Computed values

| crystal | space group | case | method | remark | result | experiment |
|---|---|---|---|---|---|---|
| the gas-phase dissociative ionization e⁻ + HfBr4 → HfBr3⁺ + Br + 2 e⁻ | - | - | ωB97M-V//ωB97X-D3(BJ) | not checked against measurements | Eth (thermochemical, 0 K) 12.05 eV | - |
| asymmetric 40.5° grain boundary (5 -14 3)/(-5 -13 6) (Σ23) in bcc Nb | - | - | r2SCAN + Landauer transport | this method missed its lab check; may depend on the cell's size; a form of nearly equal energy has another resistance | specific resistance 0.782 fΩ m²; average probability that an electron coming from the (5 -14 3) grain is reflected 60.0 %; average probability that an electron coming from the (-5 -13 6) grain is reflected 59.6 %; Landauer conductance per unit area 0.7644 ×10¹⁵ S/m² | - |
| amorphous gallium-zinc oxide (1:1 Ga:Zn) | - | O atom (bonded to 2 Ga and 1 Zn; 3.91 Å from the defect) at interstitial H (charge -1; as H on metal; nearest metals Ga at 1.6 Å, Ga at 2.2 Å, Ga at 3.0 Å, Zn at 3.1 Å and Zn at 3.3 Å) | HSE06 on r2SCAN geometries | such values missed their lab check; a learned potential made the glass; usually not the lowest form at this charge | NQCC C_Q for ¹⁷O 4.98 MHz | - |
| bare Pt(111) | - | one impact of a neutral 4 eV Xe atom, incident at 45° from the normal, on a line that passes 1.72 Å from Pt at the top and 1.99 Å from Pt at the top, slab at 0 K, depths below the host's highest atom, negative above it | r2SCAN molecular dynamics | one trajectory, not a mean | Ek(projectile) at t = 1.3 fs 4.06 eV; Ek(projectile) at t = 27.2 fs 4.09 eV; Ek(projectile) at t = 53.7 fs 4.11 eV; Ek(projectile) at t = 80.2 fs 4.03 eV; Ek(projectile) at t = 107.3 fs 3.62 eV; Ek(projectile) at t = 136.7 fs 2.33 eV | - |
| diamond cubic Si | Fd-3m | Cu on Si's site | r2SCAN with HSE06 band edges | less sure for a partly filled d or f shell; this method missed its lab check | (0/-1) charge transition level above the VBM 0.35 eV; (0/-1) charge transition level below the CBM 0.79 eV | Si (Fd-3m): defect level above the valence band 0.4 eV (for Cu, acceptor), defect level above the valence band 0.49 eV (for Cu, deep acceptor) |
| polar orthorhombic (Pca21) ZrO2 | - | (111) film, biaxial in-plane strain of -3% | DFT (PBEsol) | not checked against measurements | mean strain-clamped static permittivity, electronic plus ionic 24.9; out-of-plane static relative permittivity of the film, strain-clamped 26.7; orientationally averaged ε∞ 5.54; static dielectric constant for E ∥ a (long axis), clamped cell 21.0; ε22^S (static) 26.1; static k value along the polar c axis at fixed strain 27.6 | - |
| amorphous indium gallium zinc oxide with an atomic ratio of In:Ga:Zn = 1:1:4 | - | Ga atom (bonded to 4 O; 3.64 Å from the defect) at an O vacancy holding two H (charge 0; as two H on metals; the missing O was bonded to 4 Zn; nearest metals Zn at 1.9 Å, Zn at 2.0 Å, Zn at 2.1 Å, Zn at 2.1 Å and Zn at 3.7 Å) | r2SCAN meta-GGA | such values missed their lab check; a learned potential made the glass; includes a lasting rearrangement of the glass | ⁷¹Ga C_Q 22.0 MHz; electric field gradient asymmetry parameter 0.34 | - |
| wurtzite OZn | - | copper-for-zinc substitution, charge 0, spin 1/2, about Cs symmetry, nucleus: Cu with 4 O at 1.89 to 2.01 Å, part of the defect and with the most spin | r2SCAN on HSE06 geometries | its structure isn't quite that of the measured centre | net unpaired spin inside the atomic Voronoi polyhedron 0.706 electrons | - |